First-principles data

InNaSe₂ (#166)
functional: r2SCAN
formation energy: -1.01 eV per atom

T′-neodymium cuprate
functional: revPBE+D3
formation energy: -2.50 eV per atom

rhombohedral germanium telluride
functional: r2SCANh
formation energy: -0.02 eV per atom
observed: formation enthalpy = -33.5 kJ/mol

rock-salt potassium hydride
functional: LDA
formation energy: -0.32 eV per atom
observed: formation enthalpy = -58.99 kJ/mol

RbSn2Br5 (I4/mcm)
functional: r2SCAN
formation energy: -1.16 eV per atom

rock-salt strontium telluride
functional: vdW-DF-cx
formation energy: -1.79 eV per atom

InSb2S4Cl (C2/m)
functional: MS2
formation energy: -0.51 eV per atom

pyrite-type ruthenium disulfide (#205)
functional: revPBE+D3
formation energy: -0.75 eV per atom
observed: formation enthalpy = -47.7 kcal/mol, or -0.689 eV/atom (laurite)